Task: estimate the RPA, on RPBE's structures result for orthorhombic ErZr2Sn(010) in Cmcm, No. 63.
Answer: RPA adsorption energy of CO -0.73 eV

Q: What does the study of adsorption in the RPA (on RPBE's orbitals and r²SCAN's structures) give for the (110) surface of half-Heusler TiRhSb in F-43m (sites: 1)?
A: The RPA adsorption energy of CO is -1.47 eV.

Task: estimate the RPA, on RPBE's structures result for the (010) surface of MgRuGa in Cmcm.
Answer: RPA adsorption energy of CO -0.86 eV

Q: What does RPA, on RPBE's structures give for L10 TiGa(110)?
A: The RPA adsorption energy of CO is -1.15 eV.

Task: estimate the RPA, on RPBE's structures result for the (10-11) surface of CaNi6Si4 in P-6m2.
Answer: RPA adsorption energy of CO -1.68 eV

Task: estimate the RPA, on RPBE's structures result for orthorhombic perovskite calcium ruthenium trioxide(010) (sites: 1).
Answer: RPA adsorption energy of CO -1.43 eV

Q: What does RPA, on RPBE's structures give for the (111) surface of Sc2PtSi3 in Fmmm?
A: The RPA adsorption energy of CO is -0.61 eV.

Q: What does RPA, on RPBE's structures give for hexagonal Zr5AlSb3(10-10) in P63/mcm, No. 193?
A: The RPA adsorption energy of CO is -1.75 eV.

Q: What does RPA, on RPBE's structures give for orthorhombic Ca2Pt4Al3(010) in Cmce, No. 64 (sites: 2)?
A: The RPA adsorption energy of CO is -1.02 eV.

Q: What does RPA, on RPBE's structures give for C49 hafnium disilicide(010) in Cmcm, No. 63?
A: The RPA adsorption energy of CO is -0.62 eV.

Q: What does RPA, on RPBE's structures give for hexagonal Ta2Ni3Ru3(0001) in P-6m2, No. 187 (sites: 2)?
A: The RPA adsorption energy of CO is -1.83 eV.

Task: estimate the RPA, on RPBE's structures result for the (001) surface of MgRuGe in P4/nmm.
Answer: RPA adsorption energy of CO -0.44 eV

Q: What does RPA, on RPBE's structures give for monoclinic CuSn2As3(010) in Cc, No. 9 (sites: 1)?
A: The RPA adsorption energy of CO is -0.32 eV.

Task: estimate the RPA, on RPBE's structures result for tetragonal Hf2NbPb(001) in P42/mmc, No. 131 (sites: 2).
Answer: RPA adsorption energy of CO -2.83 eV

Q: What does RPA, on RPBE's structures give for hexagonal Ta2SiC(0001) in P63/mmc, No. 194?
A: The RPA adsorption energy of CO is -1.93 eV.

Task: estimate the RPA, on RPBE's structures result for the (111) surface of HfMoZn4 in F-43m.
Answer: RPA adsorption energy of CO -2.61 eV